DFT results

At the r2SCAN+rVV10 level, TlY3Se5 (P21/m) (remark: the crystal is unstable) shows an energy required to release solid Se of 1.23 eV per atom. According to r2SCAN, NaB3O5 (P21) has a calculated band gap of 6.0 eV. At the HSE06 level, CaMgTe2 (P-421m) shows a calculated band gap of 2.1 eV. According to r2SCAN, SmPtSb (P63mc) (remark: 4f moments left out) has a net spin moment of 0.0 μB/atom. At the PBE level, GdPt4Si2 (Cmmm) shows a net spin moment of 0.0 μB/atom. As measured, Fe3C (Pnma) has a formation enthalpy of 5.98 kcal/mol (orthorhombic, 298 K). According to r2SCAN, cementite (Fe3C) (Pnma) has a formation energy per atom of 0.2 eV per atom. According to r2SCAN, BaCdSb2 (I4/mmm) (no spin) has a mean atomic volume of 32 A^3/atom. At the r2SCAN level, RbCu2TaSe4 (Ama2) shows a density of 5.45 g cm⁻³, a ΔE vs. competing phases of -13 meV per atom and a cohesive energy of 4.21 eV per atom. At the PBEsol level, ThIn (I4/mmm) shows a net spin moment of 0.0 μB/atom. At the HSE06 level, magnetoplumbite-type CaAl12O19 shows a calculated band gap of 6.4 eV. According to r2SCAN, PbMgO3 (R3c) has a density of 7.70 g cm⁻³, a ΔE vs. competing phases of -11 meV per atom and a cohesive energy of 4.40 eV per atom. At the r2SCAN+U level, FeCl2F (Fddd) shows a largest altermagnetic band splitting of 0.19 eV, an average altermagnetic spin splitting of 0.028 eV and an energy of the lowest non-altermagnetic order relative to the lowest altermagnetic order of 4.1 meV per magnetic atom.